Calculated properties

Crystal  System  Method  Remark  Result
In2O3 in the amorphous state  O atom (neighbours In at 2.08 Å (which has 5 O), In at 2.13 Å (5 O), In at 2.15 Å (6 O), In at 2.46 Å (6 O); 3.92 Å from the defect) at interstitial H (charge -1; as H on metal; nearest metals In at 2.1 Å, In at 2.2 Å, In at 2.4 Å, In at 2.5 Å and In at 3.2 Å)  HSE06 ΔSCF on r2SCAN geometries  not checked against measurements; a learned potential made the glass; usually not the lowest form at this charge; includes a lasting rearrangement of the glass; without the cell's charged background, about 0.2 eV higher per unit of positive charge  O 1s core-level shift (CLS) from the mean O binding energy in the pristine film -0.22 eV
a-ZrO2-coated a-Al2O3  O atom (bonded to 3 Zr at 2.02 to 2.15 Å; 2.8 Å from the defect's centre; 4.3 Å into the amorphous ZrO2 from the interface) at an O vacancy (charge +2; 5.6 Å into the amorphous ZrO2 from the interface) in a stack  PBEsol ΔSCF on HSE06 geometries  atoms' shifts narrowly missed their lab check; one small model of the interface; includes a wider rearrangement of the stack  O 1s XPS peak shift toward higher binding energy from the average position inside the amorphous ZrO2 before the defect is introduced 0.11 eV; O 1s ΔBE (initial-state part, ref. mean BE inside a-ZrO2 without the defect) 0.08 eV; final-state contribution to the O 1s core-level shift relative to the mean line inside defect-free amorphous ZrO2 0.03 eV
1.5% biaxially tensile-strained SiO2/Si(001) stack  O atom (bonded to 2 Si at 1.60 to 1.62 Å with an angle of 149°; 4.3 Å from the defect's centre; 4.2 Å into the amorphous SiO2 from the other interface) at interstitial H (charge -1; 5.3 Å into the amorphous SiO2 from the interface) in a stack  r2SCAN ΔSCF on HSE06 geometries  atoms' shifts narrowly missed their lab check; one small model of the interface  O 1s chemical shift relative to the same atom in the absence of the defect -0.53 eV
OH-terminated α-cristobalite SiO2(101) bearing 4.9 single Si–OH groups per square nanometer  O atom (in GeH3O3; bonded to O and Ge) of the adsorbed product of the step O-GeH3* + O3 → O-GeH2(OOOH)* (earlier: Ge2H6 binds at O-H and loses GeH3 as GeH4; GeH3 = germyl), adsorbate coverage of 0.61 per nm²  HSE06 ΔSCF on r2SCAN+rVV10 geometries  not checked against measurements; the product may have lower forms  O 1s core-electron binding energy shift (ΔCEBE) relative to O bound to O in an isolated O3 molecule -2.99 eV
amorphous In-Ga-Zn oxide (In:Ga:Zn = 4:1:1)  O atom (neighbours In at 2.06 Å (which has 5 O), Zn at 2.13 Å (5 O), In at 2.15 Å (6 O), In at 2.29 Å (7 O)), defect-free, quenched sample 7  HSE06 ΔSCF on r2SCAN geometries  not checked against measurements; a learned potential made the glass  O 1s core-level shift (CLS) from the mean O binding energy in the pristine film -0.28 eV
Hf0.5Zr0.5O2 (orthorhombic) between TiN(111) contacts  O atom (bonded to 2 Zr at 1.99 to 2.15 Å and 1 Ti at 2.09 Å; 3.0 Å from the defect's centre; 1.9 Å into the orthorhombic Hf0.5Zr0.5O2 from the electrode's outer plane that the polarization points towards) at interstitial H (1.8 Å into the orthorhombic Hf0.5Zr0.5O2 from the electrode's outer plane that the polarization points towards) in a stack  LAK ΔSCF on r2SCAN geometries  atoms' shifts narrowly missed their lab check; one small model of the interface; the stack's own moments are left out  O 1s chemical shift relative to the same atom in the absence of the defect -0.58 eV
amorphous gallium-zinc oxide (5:1 Ga:Zn)  O atom (of a hydroxyl; neighbours Ga at 1.87 Å (which has 5 O), Ga at 2.03 Å (4 O); H at 0.970 Å; 0.97 Å from the defect) at interstitial H (charge -1; as a hydroxyl; nearest metals Ga at 2.4 Å, Ga at 2.6 Å, Ga at 2.7 Å, Zn at 3.0 Å and Ga at 3.2 Å)  r2SCAN ΔSCF  a learned potential made the glass; metals trap two of the electrons; without the cell's charged background, about 0.2 eV higher per unit of positive charge  O 1s core-level shift (CLS) from the mean O binding energy in the pristine film 0.51 eV
m-HfO2(001) on a-SiO2  O atom (bonded to 1 Si at 1.62 Å and 1 Hf at 2.02 Å with an angle of 149°; 2.5 Å from the defect's centre; 1.3 Å into the amorphous SiO2 from the interface) at an O vacancy with added 2 H (charge +2; 0.9 Å into the monoclinic HfO2 from the interface) in a stack  PBEsol ΔSCF on HSE06 geometries  atoms' shifts narrowly missed their lab check; one small model of the interface; includes this model's interface dipole  ΔBE of O 1s (reference: mean line inside monoclinic HfO2, defect absent) 0.66 eV; O 1s binding-energy shift excluding final-state screening, referenced to the average inside monoclinic HfO2 without the defect -0.06 eV; final-state (screening) contribution to the O 1s binding-energy shift with respect to the mean peak position inside the monoclinic HfO2 without the defect 0.72 eV
amorphous oxide with a metal composition of In:Ga:Zn = 1:4:1  O atom (neighbours Ga at 1.80 Å (which has 4 O), Ga at 2.00 Å (5 O), In at 2.15 Å (6 O); 3.67 Å from the defect) at an O vacancy holding one H (charge -1; as H on metal; the missing O was bonded to 1 In, 2 Ga and 1 Zn; nearest metals Ga at 1.7 Å, Zn at 2.1 Å, In at 2.3 Å, Ga at 2.6 Å and Ga at 3.4 Å)  HSE06 ΔSCF on r2SCAN geometries  not checked against measurements; a learned potential made the glass; metals trap two of the electrons, and in HSE06 such forms are almost never as stable as charge +1; includes a lasting rearrangement of the glass; without the cell's charged background, about 0.2 eV higher per unit of positive charge  O 1s core-level shift (CLS) from the mean O binding energy in the pristine film -0.48 eV
orthorhombic Hf0.5Zr0.5O2 film between (001)-oriented tungsten electrodes, with 6.0 extra oxygen atoms per square nanometer  O atom (bonded to 2 W at 2.02 to 2.12 Å, 1 Zr at 2.17 Å and 1 La at 2.49 Å; bonded to the added La; 1.4 Å outside the electrode's outer plane that the polarization points towards) at La on Zr's site (2.7 Å into the orthorhombic Hf0.5Zr0.5O2 from the electrode's outer plane that the polarization points towards) in a stack  PBEsol ΔSCF on r2SCAN geometries  atoms' shifts narrowly missed their lab check; one small model of the interface; the stack has a lower, rebuilt form; includes a wider rearrangement of the stack  O 1s chemical shift relative to the same atom in the absence of the defect -0.44 eV; initial-state contribution to the O 1s core-level shift relative to the same atom without the defect -0.36 eV; final-state component of the O 1s CLS vs. the same atom in the defect-free cell -0.08 eV
amorphous indium-gallium oxide (2:1 In:Ga)  O atom (neighbours Ga at 1.88 Å (which has 5 O), In at 2.03 Å (4 O), In at 2.28 Å (6 O), In at 2.31 Å (6 O); 3.87 Å from the defect) at an O vacancy (charge +2; the missing O was bonded to 2 In and 1 Ga; nearest metals Ga at 2.0 Å, In at 2.0 Å, In at 2.5 Å, In at 3.4 Å and In at 3.4 Å)  r2SCAN ΔSCF  not checked against measurements; a learned potential made the glass; without the cell's charged background, about 0.2 eV higher per unit of positive charge  O 1s core-level shift (CLS) from the mean O binding energy in the pristine film 0.55 eV
amorphous gallium-zinc oxide (1:5 Ga:Zn)  O atom (neighbours Ga at 1.85 Å (which has 4 O), Zn at 1.97 Å (4 O), Zn at 2.01 Å (4 O), Zn at 2.03 Å (3 O); 3.35 Å from the defect) at an O vacancy (charge 0; the missing O was bonded to 4 Zn; nearest metals Zn at 1.5 Å, Zn at 1.7 Å, Zn at 2.4 Å, Zn at 2.9 Å and Zn at 3.0 Å)  r2SCAN ΔSCF  not checked against measurements; a learned potential made the glass; includes a lasting rearrangement of the glass  O 1s core-level shift (CLS) from the mean O binding energy in the pristine film 0.22 eV
monoclinic hafnia  Ba–W complex (Ba_Hf–W_Hf), charge 0, atom: O with 1 W at 1.84 Å, 1 Hf at 2.23 Å and 1 Ba at 2.59 Å, 1.8 Å from the defect  HSE06 ΔSCF on r2SCAN geometries  such values missed their lab check  O 1s core-level shift relative to the same site in the perfect crystal 0.49 eV; O 1s BE shift referenced to the mean over O sites in the pristine host 0.23 eV
W(110)/m-HfO2(010)/W(110) stack with 5.6 extra O atoms per nm²  O atom (bonded to 3 W at 2.01 to 2.19 Å; 3.2 Å from the defect's centre; 1.1 Å outside the electrode's outer plane) at La on Hf's site (2.7 Å into the monoclinic HfO2(010) from the electrode's outer plane) in a stack  PBEsol ΔSCF on r2SCAN geometries  atoms' shifts narrowly missed their lab check; one small model of the interface; includes a wider rearrangement of the stack; atoms move off their sites  O 1s chemical shift relative to the same atom in the absence of the defect 0.24 eV; initial-state contribution to the O 1s core-level shift relative to the same atom without the defect 0.82 eV; final-state component of the O 1s CLS vs. the same atom in the defect-free cell -0.58 eV
HfO2/SiO2 on Si(001)  O atom (bonded to 4 Hf at 2.06 to 2.56 Å; 1.1 Å from the defect's centre; 1.9 Å into the amorphous HfO2 from the SiO2/HfO2 interface nearest the channel's upper face) at an O vacancy (charge +2; 1.6 Å into the amorphous HfO2 from the SiO2/HfO2 interface nearest the channel's upper face) in a stack  PBEsol ΔSCF on HSE06 geometries  atoms' shifts narrowly missed their lab check; one small model of the interface; includes a wider rearrangement of the stack; atoms move off their sites; the defect has rebonded away from its first site; a final state kept from drawing electrons into an empty level; without the defect, a final state kept from drawing electrons into an empty level  O 1s chemical shift relative to the same atom in the absence of the defect 0.66 eV; initial-state contribution to the O 1s core-level shift relative to the same atom without the defect 0.58 eV; final-state component of the O 1s CLS vs. the same atom in the defect-free cell 0.08 eV
amorphous Si3N4 with 4.3 NH2 and 4.3 NH per nm²  O atom (in a molecule with no bond to the surface; bonded to H and C; accepting an H bond from N, donating an H bond to N) of intact adsorbed EtOH, coverage 0.86 per nm²  HSE06 ΔSCF on r2SCAN+rVV10 geometries  not checked against measurements; one small patch, and a learned potential made the glass; the surface is metastable, as it has a lower form  ΔEB(O 1s) relative to O bonded to H and C in gas-phase EtOH -2.38 eV
Ge(100)-(2×1), with one H on each dimer atom  O atom (bonded to 2 Ge of the surface) of reacted RuO4 (split into GeHO3Ru (with GeH from the slab, on Ge) and O (on Ge)), coverage 0.78 per nm²  HSE06 ΔSCF on r2SCAN+rVV10 geometries  not checked against measurements; other products may be lower  O 1s core-level shift (CLS) from the line of O bound to Ru in gas-phase RuO4 -5.11 eV
amorphous oxide with a metal composition of In:Ga:Zn = 5:1:6  O atom (neighbours Zn at 1.91 Å (which has 4 O), Zn at 1.97 Å (5 O), Zn at 2.05 Å (5 O), In at 2.06 Å (5 O)), quenched sample no. 5, free of defects  r2SCAN ΔSCF  not checked against measurements; a learned potential made the glass  O 1s core-level shift (CLS) from the mean O binding energy in the pristine film 0.18 eV
monoclinic HfO2(010) between TiN(001) electrodes with 7.5 more O per nm²  O atom (bonded to 3 Hf at 2.06 to 2.17 Å; 2.7 Å from the defect's centre; 4.7 Å into the monoclinic HfO2(010) from the electrode's outer plane) at Ti on Hf's site (2.9 Å into the monoclinic HfO2(010) from the electrode's outer plane) in a stack  PBEsol ΔSCF on r2SCAN geometries  atoms' shifts narrowly missed their lab check; one small model of the interface; the shift's zero is unsure by a few tenths of an eV  ΔEB(O 1s) with respect to the mean EB 3 to 5.5 Å from the metal in monoclinic HfO2(010) without the defect -0.38 eV; frozen-orbital (initial-state) contribution to the O 1s BE shift relative to the mean line of defect-free monoclinic HfO2(010) at 3–5.5 Å from the metal -0.30 eV; final-state relaxation contribution to the O 1s binding energy shift relative to the average for atoms 3 to 5.5 Å from the metal in pristine monoclinic HfO2(010) -0.08 eV
Al2O3/cation-terminated In0.5Ga0.5As(001)  O atom (bonded to 1 Si at 1.70 Å, 1 Al at 1.88 Å and 1 In at 2.36 Å; bonded to the added Si; 0.4 Å into the amorphous Al2O3 from the interface) at a Ga dangling bond (backed by two As and one O) with Si in place of the Ga (charge 0; 0.2 Å into the In0.5Ga0.5As from the interface) in a stack  PBEsol ΔSCF on HSE06 geometries  atoms' shifts narrowly missed their lab check; one small model of the interface; the alloy is an ordered stand-in  O 1s chemical shift relative to the same atom in the absence of the defect 0.55 eV; initial-state contribution to the O 1s core-level shift relative to the same atom without the defect 0.58 eV; final-state component of the O 1s CLS vs. the same atom in the defect-free cell -0.03 eV
amorphous gallium-zinc oxide (1:2 Ga:Zn)  O atom (of a hydroxyl; neighbours Ga at 1.89 Å (which has 4 O), Zn at 2.03 Å (4 O); H at 0.999 Å; 1.0 Å from the defect) at interstitial H (charge +1; as a hydroxyl; nearest metals Ga at 2.4 Å, Zn at 2.4 Å, Zn at 2.5 Å, Zn at 2.9 Å and Zn at 3.0 Å)  HSE06 ΔSCF on r2SCAN geometries  a learned potential made the glass; includes a lasting rearrangement of the glass; without the cell's charged background, about 0.2 eV higher per unit of positive charge  O 1s core-level shift (CLS) from the mean O binding energy in the pristine film 1.22 eV
hydroxylated (0001) slab of wurtzite ZnO (bridging OH: 5.6 nm⁻²)  O atom (bonded to H and C, and to Zn of the surface; donating an H bond to O) of intact adsorbed hexafluoroacetylacetone (enol), adsorbate coverage of 0.92 per nm²  HSE06 ΔSCF on r2SCAN+rVV10 geometries  not checked against measurements; the slab has an unscreened polarization field; a bond of the surface opens  O 1s BE shift vs. O bound to H and C in Hhfac vapor -4.45 eV
orthorhombic Hf0.5Zr0.5O2(100) on amorphous SiO2  O atom (bonded to 1 Si at 1.64 Å, 1 Hf at 2.16 Å and 1 Zr at 2.20 Å; 3.1 Å from the defect's centre; 0.1 Å into the orthorhombic Hf0.5Zr0.5O2 from the interface) at an O vacancy with added 2 H (charge +2; at the interface) in a stack  r2SCAN ΔSCF on HSE06 geometries  atoms' shifts narrowly missed their lab check; one small model of the interface; the alloy is an ordered stand-in  O 1s chemical shift relative to the same atom in the absence of the defect 0.70 eV
amorphous oxide with a metal composition of In:Ga:Zn = 2:1:2  O atom (neighbours Ga at 1.83 Å (which has 4 O), Ga at 1.93 Å (5 O), In at 2.30 Å (5 O), In at 2.58 Å (7 O)), quenched sample no. 5, free of defects  HSE06 ΔSCF on r2SCAN geometries  not checked against measurements; a learned potential made the glass  O 1s core-level shift (CLS) from the mean O binding energy in the pristine film 0.39 eV